We ran r2SCAN+SOC on pentaniobium trisilicide (#140) and found that its electronic DOS in a window of about ±0.4 eV centered on the Fermi energy is 0.394 states/eV per atom.

We ran r2SCAN+D3(BJ)-ATM on Ba₅Bi₂O₂ (#12) and found that its heat of formation is -1.88 eV/atom.

We ran DFT (PBEsol) on Al substituting for Ge (next to 1 Si and 3 Sn) in Sn7Ge2Si5 (R3m) (1 in 6) and found that its electronic DOS in a window of about ±0.4 eV centered on the Fermi energy is 0.129 states/eV per atom.

We ran EAM (force field) on Ti₂W₅ (#166) and found that its G_VRH is 113.0 GPa, its Young's modulus (Voigt–Reuss–Hill average) is 289.4 GPa, its elastic stiffness coefficient c11 is 385.6 GPa, its elastic stiffness coefficient c12 is 147.5 GPa, its elastic stiffness coefficient c13 is 129.7 GPa and its elastic stiffness coefficient c33 is 394.6 GPa.

When Bi substituting for Cu (BiCu) (site 2 of 2) in famatinite-type Cu₃SbSe₄ (1 of 24 replaced) is calculated with SG4 (remark: doubtful: it includes the strain energy of another functional's geometry), the substitutional energy is 0.98 eV.

When WMoSTe₃ (#11) is calculated with DFT-LDA (remark: doubtful: it includes the strain energy of another functional's geometry), the heat of formation is -0.32 eV/atom.

We ran v2-sregTM on the (100) facet of Ca₃Pt₂Au (#65) (thickness t = 4.9 Å) and found that its calculated band gap Eg is 0.00 eV.

We ran PBEsol+DMFT on the (100) facet of LaNiAs₂ (#129) (thickness t = 4.0 Å) and found that its maximum long-time d-shell magnetic moment in the paramagnetic phase is 0.052 μB, its largest instantaneous d-shell magnetic moment is 0.997 μB and its quasiparticle mass enhancement is 1.166.

When a neutral Co vacancy in Rh7Co2 (P-31m) (27-atom cell) is calculated with r2SCAN meta-GGA (remark: not the ground state), the mean radial shift ⟨Δr⟩ of the defect's first neighbours (negative if inward) is -0.003 Å and the largest displacement magnitude among host-lattice atoms is 0.044 Å.

When the (11-20) facet of Ta₃Ru₄Al (#166) (thickness t = 10.9 Å) is calculated with DFT (PBEsol), the workfunction is 4.72 eV.

When Cd₄AtCl₇ (#1) is calculated with HSE06 hybrid DFT (remark: doubtful: it relaxed to a cell whose proportions differ from the given one's by over 8%), the calculated band gap Eg is 3.62 eV.

When the (110) facet of IrGe₂ (#225) (thickness t = 4.2 Å) is calculated with DFT (PBEsol), the γ_surf is 1.17 J/m^2.